DFT results

r²SCAN run on Mg3Rh3Ge (R-3m), Zn substituting for Mg, 1 in 12 finished: lattice constant a = 8.433 Å, lattice constant c = 5.392 Å, mean distance from the doped site to its 12 nearest neighbours = 2.802 Å, change in volume per atom = -0.700 %
HSE run on Ba5O4 (I4/m) (remark: doubtful: it includes the strain energy of another functional's geometry) finished: formation energy = -2.19 eV per atom
HSE run on Co1 Se2 Zr6 (P31m), neutral Zr-site vacancy (VZr) (14-fold site), 27 atoms per supercell, pure elements as reference (remark: doubtful: it includes the strain energy of another functional's geometry) finished: formation energy = 2.73 eV
rev-vdW-DF2 run on Cd3Zn3S4Se2 (C2), (100) surface, 6.0 Å film finished: ionization potential = 6.03 eV
MS-PBEl run on As1 Au1 Te1 (P-1) finished: density of states within about 0.2 eV of the Fermi level = 0.318 states/eV per atom
GGA-PBEsol run on Al12 Mo1 (Im-3), Ti-on-Al substitution (TiAl), 4.17% Ti doping finished: density of states within about 0.4 eV of the Fermi level = 0.405 states/eV per atom
r²SCAN run on YFe2SiP (I4mm), Pt substituting for Fe, 1 in 10 finished: density of states within about 0.4 eV of the Fermi level = 0.478 states/eV per atom
r²SCAN run on Ca1 O3 (Aea2) finished: volume = 12.1 Å³ per atom